Computed values

| Compound | Space group | System | Functional | Calculated energy gap [eV] |
|---|---|---|---|---|
| trigonal SnPtS4 | P-3m1, trigonal | +0.75% equibiaxial strain in (0001) | PBE+D3(BJ) | 0.47 |
| rhombohedral Cu3FeSi4 | R3, rhombohedral | under 2.5 GPa | GGA-PBE | 0.00 |